Calculated properties

PET-OMat-S (machine-learned potential) gives K4SiCN4 (space group C2/m, monoclinic) (remark: doubtful: the cell and its end members may not have kept one structure) an E_mix (ref. K2CN2 and K2SiN2, both C2/m) of 22.97 meV/atom.